- (110) AgInSn2 surface in P4/mmm, 4.7 Å film: HSE06 (remark: doubtful: it includes the strain energy of another functional's geometry) specific surface energy 0.46 J m⁻²
- Sc2PdSi2 in P4/mbm, (100) surface, 6.3 Å film: PET-OMAD-S (machine-learned potential) specific surface energy 1.74 J m⁻²
- La2PdGa10 in I4/mmm, (101) surface, 8.6 Å film: r2SCAN specific surface energy 0.94 J m⁻²
- (001) BiMnO3 surface in Pnma, 5.4 Å film: r2SCAN specific surface energy 0.53 J m⁻²
- (100) HoPtSi surface in Pnma, 3.5 Å film: PBEsol specific surface energy 1.52 J m⁻²
- (11-20) SrNiSi2 surface in R3m, 5.8 Å film: HSE03 (remark: doubtful: it includes the strain energy of another functional's geometry) specific surface energy 0.91 J m⁻²
- V2AuS4 in Imm2, (110) surface, 9.2 Å film: PET-OMAD-S (machine-learned potential) specific surface energy 1.12 J m⁻²
- (110) TaN surface in I4_1md, 9.2 Å film: r²SCAN+SOC (remark: doubtful: it includes the strain energy of another functional's geometry) specific surface energy 3.18 J m⁻²
- (100) MgHgTe2 surface in Pmn2_1, 6.9 Å film: PBEsol specific surface energy 0.29 J m⁻²
- (100) Gd2CoAl4Ge2 surface in I4/mmm, 4.1 Å film: PBEsol specific surface energy 1.55 J m⁻²
- (11-20) Al3BN2P2 surface in P3m1, 4.9 Å film: PET-MAD-S 1.6 (machine-learned potential) specific surface energy 0.99 J m⁻²
- (10-10) Ti3Cu4Si2 surface in P-62m, 20.9 Å film: PBEsol specific surface energy 2.47 J m⁻²
- HfZr2SiC4 in P3m1, (11-20) surface, 5.2 Å film: PET-OMat-S (machine-learned potential) specific surface energy 1.34 J m⁻²
- (100) CaPt3P surface in I4mm, 6.0 Å film: HSE06 (remark: doubtful: it includes the strain energy of another functional's geometry) specific surface energy 1.21 J m⁻²
- (11-20) LaRu surface in P6_3/mmc, 9.7 Å film: r2SCAN specific surface energy 1.08 J m⁻²
- (11-20) YCuSi surface in P6_3/mmc, 8.2 Å film: r²SCAN+D3(BJ)-ATM specific surface energy 1.89 J m⁻²
- (110) Ti2FePt surface in P4/mmm, 8.1 Å film: PBEsol specific surface energy 2.31 J m⁻²
- (100) MgHg2Se3 surface in Imm2, 10.8 Å film: HSE06 specific surface energy 0.26 J m⁻²
- InGa4As4Sb in Cm, (010) surface, 8.2 Å film: r2SCAN specific surface energy 0.61 J m⁻²
- (001) Ca4In2O surface in I4_1/amd, 6.8 Å film: vdW-DF-cx (remark: doubtful: it includes the strain energy of another functional's geometry) specific surface energy 0.87 J m⁻²
- (110) AuCu2Zn surface in Pmm2, 8.7 Å film: r2SCAN specific surface energy 1.13 J m⁻²
- (010) MnPt2Zn8 surface in Immm, 7.0 Å film: r²SCAN+rVV10 (remark: not the ground state) specific surface energy 1.16 J m⁻²
- CuAlGe in F-43m, (110) surface, 6.1 Å film: PBEsol specific surface energy 1.15 J m⁻²
- (001) TiVSn surface in I4/mmm, 14.3 Å film: PET-MAD-S 1.6 (machine-learned potential) specific surface energy 1.16 J m⁻²
- (010) La2Mn2CGe2 surface in C2/m, 4.1 Å film: PBEsol specific surface energy 1.67 J m⁻²
- (001) MgAg8In2 surface in C2/m, 12.6 Å film: MS-PBEl (remark: doubtful: it includes the strain energy of another functional's geometry) specific surface energy 0.84 J m⁻²
- (10-10) Mg2Pd3Sn surface in P-3m1, 7.8 Å film: HSE06 (remark: doubtful: it includes the strain energy of another functional's geometry) specific surface energy 1.13 J m⁻²
- (10-10) MgCuSb surface in P6_3mc, 7.5 Å film: PBEsol specific surface energy 1.00 J m⁻²
- CoCuInBi in Pmc21, (110) surface, 9.7 Å film: PBEsol specific surface energy 0.91 J m⁻²
- (100) D022 TaNi3 surface in I4/mmm, 7.2 Å film: LDA (remark: doubtful: it includes the strain energy of another functional's geometry) specific surface energy 3.21 J m⁻²
- Sm2Ti2O5S2 in I4/mmm, (101) surface, 3.7 Å film: PBEsol specific surface energy 0.75 J m⁻²
- (110) Sc4Te4Se surface in C2/m, 11.3 Å film: HISS (remark: doubtful: it includes the strain energy of another functional's geometry) specific surface energy 0.96 J m⁻²